Computed values

r²SCAN+rVV10 run on methylated amorphous SiO2 (a model of SiOCH), with 2.8 Si-CH3 and 1.4 OH per nm², bis(1-dimethylamino-2-propoxo)copper adsorbed on a full inhibitor layer of (dimethylamino)trimethylsilane (bound by SiMe3(NMe2) + H* → SiC3H9* + C2H7N; 0.7 per nm²), 1.45 nm² cell (remark: one patch of a glass that a learned potential made; the slab may have a lower form) finished: minimum Cu(molecule)–H(surface) distance = 2.62 angstrom, height of the precursor's Cu relative to the undisturbed layer's topmost non-H atom = 0.2 angstrom, net Bader charge of the adsorbed molecule = 0.03 e